r2SCAN gives Zr₆NiSi₂ [P-62m, #189] a Zr–Ni nearest-neighbor distance of 2.60 Å and a Zr–Si nearest-neighbor distance of 2.85 Å.

r2SCAN+SOC predicts that MgNb₂Ir₃Sb₃ [Cc, #9] has a r2SCAN band gap with spin-orbit coupling of 0.70 eV.